[r²SCAN+rVV10] Na3MnNp2Te6 [C2/m]: E_F-referenced center of mass of the occupied Te 5s partial DOS = -10.59 eV, Te 5p orbital occupancy per atom = 4.7, E_F-referenced center of mass of the occupied Te 5p partial DOS = -2.17 eV
[r2SCAN meta-GGA] monoclinic CuMgSbSe₃ [P2₁/m]: E_F-referenced center of mass of the occupied Se 4p partial DOS = -3.92 eV
[r²SCAN+rVV10] orthorhombic La₄AsSe₃ [Cmmm]: E_F-referenced center of mass of the occupied As 4p partial DOS = -2.77 eV, Se 4p orbital occupancy per atom = 4.5, E_F-referenced center of mass of the occupied Se 4p partial DOS = -4.39 eV
[r2SCAN meta-GGA] LaNiPdSbAs [P4/nmm]: E_F-referenced center of mass of the occupied As 4s partial DOS = -11.58 eV, As 4p orbital occupancy per atom = 3.7, E_F-referenced center of mass of the occupied As 4p partial DOS = -3.65 eV
[r²SCAN+rVV10] rhombohedral K₃U₃VSe₈ [R3̄m]: E_F-referenced center of mass of the occupied V 3d partial DOS = -1.25 eV, Se 4p orbital occupancy per atom = 4.6, E_F-referenced center of mass of the occupied Se 4p partial DOS = -3.06 eV
[r2SCAN meta-GGA] EuMg5As4 [P-3m1]: E_F-referenced center of mass of the occupied As 4p partial DOS = -3.30 eV
[r²SCAN+rVV10] monoclinic Cs₃NpSn₂Te₆ [C2/m]: E_F-referenced center of mass of the occupied Sn 5s partial DOS = -5.81 eV, Sn 5p orbital occupancy per atom = 1.9, Te 5s orbital occupancy per atom = 1.8, E_F-referenced center of mass of the occupied Te 5s partial DOS = -10.56 eV, Te 5p orbital occupancy per atom = 4.6, E_F-referenced center of mass of the occupied Te 5p partial DOS = -1.89 eV
[r²SCAN+rVV10] La4SiBiTe2 [P2/m]: E_F-referenced center of mass of the occupied Te 5p partial DOS = -3.59 eV
[r²SCAN+rVV10] monoclinic Y₆PTe₃Se₂ [C2/m]: E_F-referenced center of mass of the occupied Te 5p partial DOS = -4.15 eV, Se 4p orbital occupancy per atom = 4.6, E_F-referenced center of mass of the occupied Se 4p partial DOS = -5.16 eV
[r2SCAN meta-GGA] Y4RhSeS2 [P2/m]: E_F-referenced center of mass of the occupied S 3p partial DOS = -5.04 eV
[r2SCAN meta-GGA] Cu2AsSe2S [Cmc21]: E_F-referenced center of mass of the occupied Se 4p partial DOS = -3.50 eV, S 3p orbital occupancy per atom = 4.7, E_F-referenced center of mass of the occupied S 3p partial DOS = -3.51 eV
[r2SCAN meta-GGA] Y6SbS5 [C2/m]: E_F-referenced center of mass of the occupied S 3p partial DOS = -5.44 eV
[r2SCAN meta-GGA] cubic Y₃GaC [Pm3̄m]: E_F-referenced center of mass of the occupied C 2p partial DOS = -1.96 eV
[r2SCAN meta-GGA] tetragonal Ti₂AlSb₃ [P4̄m2]: E_F-referenced center of mass of the occupied Sb 5p partial DOS = -3.14 eV
[r²SCAN+rVV10] monoclinic La₈Bi₃As₃ [C2]: E_F-referenced center of mass of the occupied Bi 6p partial DOS = -2.43 eV, As 4s orbital occupancy per atom = 1.5, E_F-referenced center of mass of the occupied As 4s partial DOS = -10.57 eV, As 4p orbital occupancy per atom = 3.7, E_F-referenced center of mass of the occupied As 4p partial DOS = -2.72 eV
[r2SCAN meta-GGA] cubic Cr₄SnSe₈ [F4̄3m]: E_F-referenced center of mass of the occupied Se 4p partial DOS = -2.70 eV
[r2SCAN meta-GGA] tetragonal SmAgAs₂ [P4/nmm]: E_F-referenced center of mass of the occupied As 4p partial DOS = -2.61 eV
[r2SCAN meta-GGA] monoclinic Eu₂Fe₂Ge₂C [C2/m]: E_F-referenced center of mass of the occupied Ge 4s partial DOS = -8.78 eV, Ge 4p orbital occupancy per atom = 3.0, E_F-referenced center of mass of the occupied Ge 4p partial DOS = -2.64 eV, C 2p orbital occupancy per atom = 3.2, E_F-referenced center of mass of the occupied C 2p partial DOS = -3.28 eV
[r2SCAN meta-GGA] rhombohedral Y₈CP₃Se₄ [R3̄m]: E_F-referenced center of mass of the occupied Se 4p partial DOS = -4.50 eV
[r²SCAN+rVV10] hexagonal Y₄As₃Te [P6₃/mmc]: E_F-referenced center of mass of the occupied Te 5s partial DOS = -12.44 eV, Te 5p orbital occupancy per atom = 4.6, E_F-referenced center of mass of the occupied Te 5p partial DOS = -4.07 eV
[r²SCAN+rVV10] monoclinic ZrTeS [C2/m]: E_F-referenced center of mass of the occupied S 3p partial DOS = -3.82 eV
[r2SCAN meta-GGA] HfTi3C2As2 [P3m1]: E_F-referenced center of mass of the occupied As 4s partial DOS = -11.20 eV, As 4p orbital occupancy per atom = 3.7, E_F-referenced center of mass of the occupied As 4p partial DOS = -3.28 eV
[r²SCAN+rVV10] monoclinic K₂TlPbCl₆ [P2₁/c]: E_F-referenced center of mass of the occupied Pb 6s partial DOS = -6.83 eV, Pb 6p orbital occupancy per atom = 1.3, Cl 3p orbital occupancy per atom = 5.5, E_F-referenced center of mass of the occupied Cl 3p partial DOS = -2.77 eV
[r2SCAN meta-GGA] trigonal NaLuCu₂P₂ [P3̄m1]: E_F-referenced center of mass of the occupied P 3p partial DOS = -3.71 eV